Calculated properties

## Cu5Ge (C2/m)
DFT (r2SCAN) results
volume per atom: 12.1 Å^3/atom

## Co2Pt5Ge3Si5 (R3m)
DFT (PBEsol) results
volume per atom: 15.8 Å^3/atom

## Sc2LiAgSe4 (Ima2)
hybrid DFT (HSE06) results
volume per atom: 21.5 Å^3/atom

## Ni2Pd4Ge3 (Amm2), -2% biaxial strain in the (001) plane
DFT (PBEsol) results
volume per atom: 13.6 Å^3/atom